Compound; Symmetry; Case; Theory; Remark; Result
NiPt₄Fe₅; P4/mmm; -; HSE06; -; magnetic moment 1.93 μB per atom
Sn₂CoLi₄S₇; C2; -; PBEsol; -; volume 20.9 Å³ per atom
Sn₃S₂Se; C2/c; -; PBEsol; -; mean distance from the Sn site to its 6 nearest neighbours 2.907 Å
InZnPd₄Sc₂; R3̄m; -; r2SCAN; -; "lattice constant a 4.548 Å; lattice constant c 22.36 Å; density 8.655 g/cm³; mean distance to the nearest neighbour 2.716 Å; shortest distance from Zn to its first shell of neighbours 2.695 Å; longest distance from Zn to its first shell of neighbours 2.769 Å"
Be₂Hg₃S₅; R3m; -1% axial strain in the [0001] direction; r2SCAN; -; mean transverse strain 0.411 %
CoMnB₂; Pmc2₁; pressurized to 4 GPa; PBEsol+DMFT; -; "largest lasting moment of a d shell in the paramagnet 0.875 μB; largest instantaneous moment of a d shell 2.068 μB; mass enhancement of the quasiparticles 1.797"
V2Al; Fmmm; -; PBEsol; -; "density of states within about 0.2 eV of the Fermi level 0.873 states/eV per atom; mean Fermi velocity 2.961 10⁵ m/s; shear modulus (Hill average) 71.64 GPa; Young's modulus (Hill average) 187.7 GPa; energy relative to the I4/mmm structure 44.97 meV/atom; Poisson's ratio (Hill average) 0.310"
Ga₅Mn₂; P4/mbm; pressurized to 6 GPa; PBEsol; -; change in volume -4.391 %
MoLi₃O₃Cl₃; R3; -; r2SCAN; -; volume 14.8 Å³ per atom
CuZr2Sb3; P-4m2; +2% biaxial strain in the (001) plane; r2SCAN+rVV10; -; "density of states within about 0.2 eV of the Fermi level 0.467 states/eV per atom; energy relative to the unstrained cell 8.805 meV/atom; mean in-plane stress, positive in tension 3.295 GPa"
Hf3PAs; Cmcm; -; PBEsol; -; volume 19.0 Å³ per atom
Cu₃BaO₄; Cmmm; -; r2SCAN; doubtful; magnetic moment 0.00 μB per atom